1. Ba2F6Zn (space group P-3m1), ε_[0001] = -0.75%, uniaxial: HISS calculated band gap Eg 9.46 eV